* O interstitial near the Si(111) interface with SiO2, 5.6 Å inside a-SiO2 from interface 2, Si coordination number 2 (q = 0) and 2 (q = -2): HSE (remark: one site in one model; a metastable level; the defect moves or rebonds away from this site; this method missed its lab check; includes rebonding) ΔQ (0/-1) 6.7 amu^½ Å
* amorphous oxide with a metal composition of In:Ga:Zn = 4:2:3, Ga atom (neighbours O at 1.82, 1.86 and 1.93 Å; H at 1.56 Å; nearest metal Zn at 2.84 Å; 1.56 Å from the defect) at an O vacancy holding one H (charge -1; as H on metal; the missing O was bonded to 1 In, 1 Ga and 1 Zn; nearest metals Ga at 1.8 Å, Zn at 2.5 Å, In at 2.6 Å, Zn at 3.0 Å and In at 3.5 Å): LAK ΔSCF on r2SCAN geometries (remark: not checked against measurements; a learned potential made the glass; it may ionize in a larger cell; metals trap two of the electrons, and in HSE06 such forms are almost never as stable as charge +1; without the cell's charged background, about 0.2 eV higher per unit of positive charge) Ga 2p XPS binding energy shift vs. the mean over Ga atoms in the defect-free film 0.27 eV
* hydroxylated α-cristobalite SiO2(101) (single silanols, 4.9 OH/nm²), reaction Al-O-H* + ZrCl4 → Al-O-ZrCl3* + HCl (next cycle's ligand exchange; following O-H* + AlMe3 → O-AlMe2* + CH4 and then O-AlMe2* + H2O → O-AlMe(OH)* + CH4 and then O-AlMe(OH)* + H2O → O-Al(OH)2* + CH4; the grafted Al is bonded to one O and one OH of the surface), 1.63 nm² surface cell: RPBE//r2SCAN+rVV10 (remark: r2SCAN+rVV10 missed its lab check on barriers; the starting surface has a lower form) energy barrier relative to the adsorbed reactants 0.82 eV, transition state energy ETS referenced to the non-interacting reactants 0.44 eV, reverse activation energy relative to the adsorbed products 0.17 eV, overall activation energy (maximum energy increase from any state to any later state, including desorption) 0.82 eV
* Ge(110):F (1 F per top Ge), etch step (*Ge)GeF3 + *Ge-F → *Ge + *Ge + GeF4(g) (GeF4 leaving, with a neighbour's F; once the site has reacted with 2 F2), 1.36 nm² supercell: RPBE//r2SCAN+rVV10 (remark: r2SCAN+rVV10 missed its lab check on barriers) Ea 0.58 eV
* AlAs (aluminum arsenide), Si_{i}, in the energetically most favorable arrangement on its migration route: GGA-PBEsol (remark: not checked against measurements) isotropic elastic dipole in charge state +2 with the Fermi level at the VBM (positive for lattice expansion) 5.3 eV
* F-43m AlAs host with silicon incorporated at 1.56% of the arsenic lattice positions (3.4×10²⁰ cm⁻³), neutral dopants on a regular lattice, r2SCAN cell of the dopant-free crystal, SOC off: TASK on r2SCAN geometries (remark: not checked against measurements; its carriers are neither clearly free nor bound; the valence band edge is ill-defined) energy shift upon doping of the lowest component of the split valence band maximum -0.196 eV, VBM spectral weight (lowest split component) 28 %, valence band edge shift due to doping (second split component from the bottom) 0.145 eV, spectral weight w of the second-lowest-lying state split from the VB edge 71 %
* clean β2(2×4)-reconstructed GaAs(001), neutral N atom on As's site, surface cell area 2.55 nm²: HSE06-D3(BJ)//r2SCAN+rVV10 (remark: r2SCAN+rVV10 missed its lab check) E_seg(L7→L1), negative for favourable segregation -0.02 eV, segregation energy from the seventh atomic layer to the third atomic layer (a fourfold site) (negative if favourable) -0.57 eV, segregation energy from the seventh atomic layer to the third atomic layer (a threefold site next to one anion) (negative if favourable) 0.24 eV, E_seg, 7th → 5th atomic layer, negative if favorable -0.29 eV
* Si0.5Ge0.5(100)-(2×1), with one Cl on each dimer atom, etch step (*Si)2GeCl2 + HCl(g) → (*Si)GeCl3 + *SiH (HCl breaking the Ge-Si back bond; once the site has reacted with 1 HCl), at the Ge that starts bonded to Cl at 2.17, Cl at 2.19, Si at 2.41 and Si at 2.43 Å, whose 2.43 Å bond breaks, 1.22 nm² cell: transition-state theory on HSE06-D3(BJ)//r2SCAN+rVV10 with a ωB97M-V cluster correction (remark: r2SCAN+rVV10 missed its lab check on barriers; includes the strain of a crowded layer; one random arrangement of the alloy) log10 of the rate of passage through the TS in s⁻¹ per free site from the gas-phase reactant at 1 Torr and 25 °C -31.0, log10 of the rate of passage through the TS in s⁻¹ per free site from the gas-phase reactant at 1 Torr and 250 °C -16.5, log10 of the rate of passage through the TS in s⁻¹ per free site from the gas-phase reactant at 1 Torr and 600 °C -8.7, log10 of the rate constant in s⁻¹ for passage from the adsorbed state through the TS at 25 °C -25.1, log10 of the rate constant in s⁻¹ for passage from the adsorbed state through the TS at 250 °C -9.5
* TiSi2 (titanium disilicide) in No. 70, unsupported (010) film with a thickness of 1.24 nm, made, shortest axis: a, longest axis: c, atomic layers: 18, termination: Si on both faces (cut 0.72 Å above the next Ti layer), top-face adsorbate: ordered Cl, coverage: 4.9 atoms/nm²: RPBE on rescaled r2SCAN geometries (remark: not checked against measurements) energy of adsorption per chlorine atom from 1/2 Cl2, negative when bound, neglecting zero-point vibrations -2.14 eV
* bixbyite indium oxide, Si_{In}-Al_{In} complex, charge +1, C1 symmetry, local vibrational mode: the 4th highest of 8 found about its light atoms, mainly a stretch of O-Si: r²SCAN (remark: its lab check passed, but had no case like this; the structure may be metastable in r2SCAN; the defect has a further local mode, which wasn't calculated) harm. freq. 707 cm-1, ω_harm (defect ²⁸Si → ³⁰Si) 703 cm-1, harmonic frequency ω with an O atom 1.70 Å away from the defect's Si labeled as ¹⁸O instead of ¹⁶O 695 cm-1
* beta-Si3N4 in P63/m, Ge on Si's site next to Hf on Si's site, net spin 1 μB at charge -1 and 0 μB at charge -2, in a metastable form at charge -1: HISS (remark: it has rearranged away from the named sites; one charge is never the lowest (negative U); this method missed its lab check) (-/2-) thermodynamic transition level above the valence band edge 3.59 eV, (-/2-) thermodynamic transition level below the conduction band edge 3.04 eV
* near-interface Mg_Ga plus H in an a-HfO2/a-InGaZnO4 stack, z = 3.1 Å into amorphous InGaZnO4, with z = 0 at interface 1: HSE (remark: one site in one model; its depth differs with its charge; not checked against measurements) energy required to remove the H atom to a free atom, with the Fermi level at the VBM of amorphous InGaZnO4 5.98 eV, binding energy Eb referenced to an isolated H atom, positive for a bound state, for the Fermi level at the middle of the amorphous InGaZnO4 band gap 4.67 eV
* N2H4* on C6H6-precovered Mo(110), 1.1 C6H6 nm⁻², 1.75 nm² surface supercell: rev-vdW-DF2 shortest N-Mo distance (adsorbate N, surface Mo) 2.29 angstrom, d(N–H) in the adsorbate 1.03 angstrom, N-N bond length of the adsorbed species 1.47 angstrom
* clean wurtzite ZnO(10-10), ordered monolayer of the carboxylic acid C12H24O2 (R-COOH → RCOO* + H*, R = undecyl, H* on a surface anion): BEEF-vdW on rev-vdW-DF2 geometries (remark: this kind of calculation missed its lab check) SAM packing density with the lowest energy per adsorbate (2.98 vs 3.98 vs 4.47) 2.98 molecules/nm²
* reaction Ru(acac)3(g) + 23/2 O3(g) → Ru(s) + 15 CO2(g) + 21/2 H2O(g), acac: acetylacetonate: ωB97M-V with measured sublimation enthalpies (remark: this method missed its lab check) ΔHr at 298 K -96.47 eV
* 3R-MoS2 in R3m, Pd on Mo's site: G0W0@r2SCAN + r2SCAN+rVV10 relaxation energies (remark: less sure for a partly filled d or f shell; a charge may not be stable; a lower state may be missing; not converged with the cell's size; not checked against measurements) (-/2-) thermodynamic transition level above the valence band edge 1.28 eV